Calculated properties

1. SrCaZnAs$_2$ [Cmc2$_1$, #36], (010)-oriented surface, 8.2 Å film: vdW-DF3-opt2 (remark: doubtful: it includes the strain energy of another functional's geometry) specific surface energy 0.9 J m-2
2. LaPdAg$_2$In$_4$ [R$\bar{3}$m, #166], (10$\bar{1}$0)-oriented surface, 6.7 Å film: r2SCAN+SOC (remark: doubtful: it includes the strain energy of another functional's geometry) specific surface energy 0.9 J m-2